{"formula": "BiAl3O6", "sg": "R3", "xc": "DFT-PBEsol", "average electron effective mass [m0]": 0.60}
{"formula": "tetragonal Pb2ZrHfO6", "sg": "P4mm", "case": "+1% biaxial strain in the (001) plane, other dimensions held", "xc": "DFT-PBE", "average electron effective mass [m0]": 0.34}
{"formula": "monoclinic MoSeTe", "sg": "Pm", "case": "+1.6% biaxial strain in the (001) plane", "xc": "vdW-DF-C09", "average electron effective mass [m0]": 0.81}
{"formula": "orthorhombic GaAl2N3", "sg": "C222", "case": "at 2.5 GPa", "xc": "LAK", "remark": "doubtful", "average electron effective mass [m0]": 0.34}